Simulation summary

## rock-salt BaO (210) surface (space group Fm-3m), outermost layer a half layer of BaO, subsurface BaO, from the bulk band edges
HSE results
IP: 3.69 eV
lab value: BaO (Fm-3m): ionisation energy = 5 eV (photoemission threshold)

## AgP3Se6 (space group C2)
r²SCAN+rVV10 results
calculated monolayer band gap: 1.54 eV
calculated minimum vertical band gap of the free-standing layer: 1.67 eV

## hexagonal CaZnOS (11-20) surface (space group P6<sub>3</sub>mc), outermost layer CaZnOS, subsurface CaZnOS
r²SCAN results
change in distance of the outermost Ca atoms from the slab midplane on relaxation: -0.14 Å
change in distance of the outermost Zn atoms from the slab midplane on relaxation: -0.41 Å
change in distance of the outermost O atoms from the slab midplane on relaxation: -0.26 Å
change in distance of the outermost S atoms from the slab midplane on relaxation: 0.15 Å

## BaAg2GeS4 (space group I-42m)
r²SCAN results
Ge–S nearest-neighbor distance: 2.22 Å
Ag–S nearest-neighbor distance: 2.60 Å
Ba–S nearest-neighbor distance: 3.26 Å

## monoclinic GaTe (space group C2/m), neutral Te vacancy, site 4i at 0.34 0 0.32, Te-rich
r²SCAN+rVV10 results
formation enthalpy: 2.59 eV

## monoclinic Bi<sub>2</sub>In<sub>4</sub>S<sub>9</sub> (100) surface (space group P2<sub>1</sub>/m), outermost layer BiS<sub>3</sub>, subsurface BiIn, from the bulk band edges
HSE results
EA: 4.62 eV

## L12 TaRh3 (space group Pm-3m), neutral Rh vacancy, Rh-rich
r²SCAN results
E<sub>f</sub> (unrelaxed): 3.06 eV
change in total magnetization: 0.0 μB

## CuAu-I ordered InGaAs2 (space group P-4m2), Be on Ga's site next to a vacancy of In, an ordered alloy
r²SCAN results
remark: Be_Ga–v_In(0) can rearrange into a lower defect; the host may rearrange around Be_Ga–v_In(0); Be_Ga–v_In can rearrange into a lower defect
E(0/-2) - E<sub>VBM</sub>: 0.29 eV

## orthorhombic CsNaMoO<sub>4</sub>·2H<sub>2</sub>O (101) surface (space group P2<sub>1</sub>2<sub>1</sub>2<sub>1</sub>), outermost layer O, subsurface Cs
r²SCAN results
occupied surface-state level above the bulk VBM: 0.17 eV
mean tensile surface stress (τ<sub>11</sub> + τ<sub>22</sub>)/2: 0.2 N/m

## TiFeSi (space group Amm2), (010) surface, ending in Ti over Si
r²SCAN results
work function φ: 3.91 eV

## orthorhombic GdReB<sub>4</sub> (100) surface (space group Pbam), outermost layer B (out of GdReB<sub>2</sub>), subsurface B, GdReB (out of GdReB<sub>2</sub>) and B
r²SCAN results
site-projected magnetic moment of the outermost Gd atoms: 6.98 μB

## tetragonal GaAlP<sub>2</sub> (space group I-42d), point defect H<sub>i</sub>, defect formation energy minimized over growth conditions
r²SCAN with HSE06 band edges results
formation energy at the VBM for charge state +1: 1.06 eV
formation energy at the VBM for charge state 0: 2.73 eV
formation energy at the VBM for charge state -1: 3.46 eV

## CdZnSe2 (space group R3m), Se vacancy, site 3a at 0 0 0.62
HSE results
E(+2/0) - E<sub>VBM</sub>: 0.66 eV
E<sub>CBM</sub> - E(+2/0): 1.07 eV

## monoclinic HfO2 (space group P21/c), Sr on Hf's site next to Zr on Hf's site
HSE results
remark: the host may rearrange around Sr_Hf–Zr_Hf(+2); shallow levels aren't counted
max. stable charge state: 2 e

## orthorhombic Pd<sub>3</sub>S (space group Cmcm), palladium–sulfur anti-site defect pair, charge: 0
r²SCAN results
remark: ends as another defect, in which an exchanged atom lies far from the site that it was given
energy cost of swapping two nearby atoms: 2.15 eV

## Ga2Te2Se (space group Cc)
r²SCAN+rVV10 results
Ga–Se nearest-neighbor distance: 2.35 Å
Ga–Te nearest-neighbor distance: 2.64 Å